Calculated properties

crystal	method	remark	thermochemical threshold at 0 K [eV]
electron-induced dipolar dissociation of gaseous TiHCl3 into H⁻ and TiCl3⁺	B2GP-PLYP-D3(BJ)//ωB97X-D3(BJ)	not checked against measurements	10.41